First-principles data

As2CsKZn2 (P-3m1) by TASK => hole mass (harmonic mean over directions) 0.176 m_e
L12 Co3V, (111) slab, slab thickness = 4.0 Å by DFT (PBEsol) (remark: doubtful) => work function 5.20 eV